At the r²SCAN+D3(BJ) level, monoclinic BiIn2SbS2 (Cm) shows a lowest ω_opt(Γ) (< 0 if imaginary) of 43.82 cm⁻¹.

At the PET-OMAD-S (machine-learned potential) level, tetragonal AlGa2ZnCa (I-4m2) ((001) plane strained biaxially by +1.5%) shows a lowest ω_opt(Γ) (< 0 if imaginary) of 67.67 cm⁻¹.

At the LDA level, rhombohedral SnY2MgO6 (R-3) shows a lowest ω_opt(Γ) (< 0 if imaginary) of 149.7 cm⁻¹, a direction-averaged optical dielectric constant of 4.145, an orientationally averaged refractive index in the long-wavelength limit of 2.036 and a birefringence n∥ − n⊥ relative to the optic axis of -0.029.

According to PBEsol, monoclinic ordered Cd0.25Zn0.75WO4 (P2) (+2% biaxial strain in (100), no Poisson relaxation) has a lowest ω_opt(Γ) (< 0 if imaginary) of 59.44 cm⁻¹, a direction-averaged optical dielectric constant of 5.219 and an orientationally averaged refractive index in the long-wavelength limit of 2.284.

At the PET-OMat-S+D3(BJ) (machine-learned potential) level, tetragonal BCl (P4_2/nmc) (at 2 GPa) shows a lowest ω_opt(Γ) (< 0 if imaginary) of 70.08 cm⁻¹.

According to Stillinger-Weber (force field), CdHg3S3Se (R3m) has a lowest ω_opt(Γ) (< 0 if imaginary) of 38.03 cm⁻¹.

According to rev-vdW-DF2, bulk Janus 3R-MoSSe (at 2 GPa) has a lowest ω_opt(Γ) (< 0 if imaginary) of 207.5 cm⁻¹.

According to HSEsol, tetragonal BiZrLi (P4/nmm) (fixed ScZrBi cell) has a lowest ω_opt(Γ) (< 0 if imaginary) of 54.33 cm⁻¹.

At the PBEsol level, monoclinic ordered Ga0.5Al0.5P0.25Sb0.75 (Cm) shows a lowest ω_opt(Γ) (< 0 if imaginary) of 46.22 cm⁻¹.

According to PBEsol, PdCuS2 (Pmna) has a lowest ω_opt(Γ) (< 0 if imaginary) of 30.07 cm⁻¹, an electron-phonon mass enhancement parameter λ of 0.235 and an electronic mean free path ℓ at 300 K of 8.823 nm.

According to MACE-MPA-0 (machine-learned potential), trigonal InGa3N3As (P3m1) has a lowest ω_opt(Γ) (< 0 if imaginary) of 34.72 cm⁻¹.

At the r²SCAN+rVV10 level, monoclinic CdSr2I6 (C2/m) (fixed Sr2MgI6 cell) shows a lowest ω_opt(Γ) (< 0 if imaginary) of 14.92 cm⁻¹.

According to r2SCAN, rhombohedral ordered Mg0.2Hg0.8Se0.4Te0.6 (R3m) has a lowest ω_opt(Γ) (< 0 if imaginary) of 16.19 cm⁻¹.

According to SOGGA, SnAgGe (F-43m) (on the lattice of SnPtGe) has a lowest ω_opt(Γ) (< 0 if imaginary) of 135.8 cm⁻¹.

According to HSE06, tetragonal ScZn2LiSe4 (I-42m) (at 1.5 GPa) has a lowest ω_opt(Γ) (< 0 if imaginary) of 67.90 cm⁻¹.

At the vdW-DF-cx level, rhombohedral SnSe2 (R-3m) shows a lowest ω_opt(Γ) (< 0 if imaginary) of 103.4 cm⁻¹.

At the PBEsol level, ZnPd5As (P4/mmm) shows a lowest ω_opt(Γ) (< 0 if imaginary) of 89.94 cm⁻¹.

According to PBEsol, orthorhombic AlCuRu (Fmmm) has a lowest ω_opt(Γ) (< 0 if imaginary) of 103.1 cm⁻¹, an electron-phonon mass enhancement parameter λ of 0.399 and an electronic mean free path ℓ at 300 K of 4.548 nm.

At the r2SCAN level, tetragonal GaIr2Mg (P4/mmm) ((100) plane strained biaxially by +0.75%) shows a lowest ω_opt(Γ) (< 0 if imaginary) of 89.45 cm⁻¹.

At the PBEsol level, rhombohedral Ge3Si4 (R3m) shows a lowest ω_opt(Γ) (< 0 if imaginary) of 44.85 cm⁻¹, a Tr(κL)/3 at 300 K of 39.14 W/(m K), an in-plane (⊥ c) lattice thermal conductivity at 300 K of 47.72 W/(m K), a c-axis lattice thermal conductivity at 300 K of 21.98 W/(m K) and an average lattice thermal conductivity of the isotopically pure crystal at 300 K of 44.44 W/(m K).

According to PET-OMat-S (machine-learned potential), tetragonal Zn2Ag2Y (I4/mmm) ((110) plane strained biaxially by -1.2%) has a lowest ω_opt(Γ) (< 0 if imaginary) of 89.64 cm⁻¹.

According to r²SCAN+D3(BJ), triclinic AuAgBr2Cl2 (P-1) ((001) plane strained biaxially by -4.5%) has a lowest ω_opt(Γ) (< 0 if imaginary) of 26.43 cm⁻¹.

According to HISS, cubic Fe2LiSi (Fm-3m) (remark: doubtful: the run may have ended in a false, metastable or unconverged electronic or spin state) has a lowest ω_opt(Γ) (< 0 if imaginary) of 34.30 cm⁻¹.

According to MACE-MPA-0 (machine-learned potential), LaRhNiP2 (I-4m2) has a lowest ω_opt(Γ) (< 0 if imaginary) of 85.24 cm⁻¹.